With HSE06 on r2SCAN geometries, we obtain for a Zn atom (with a share of the trapped electrons; neighbours O at 1.96, 2.21 and 2.31 Å; nearest metal Zn at 2.53 Å; 1.57 Å from the defect) at an O vacancy holding one H (charge -1; as H on metal; the missing O was bonded to 2 Ga and 2 Zn; nearest metals Zn at 1.3 Å, Zn at 1.6 Å, Ga at 2.3 Å, In at 2.8 Å and Ga at 3.2 Å) in a-InGaZnO4 (cooling rate 3 K/ps) (remark: such values missed their lab check; a learned potential made the glass; it may ionize in a larger cell; metals trap two of the electrons, and in HSE06 such forms are almost never as stable as charge +1) a quadrupole coupling C_Q of ⁶⁷Zn of -30.8 MHz and a field-gradient asymmetry η of 0.19.